Calculated properties

RuNiGe4 (R-3m), +2% [11-20] uniaxial strain | PBE | volume 17 Å³ per atom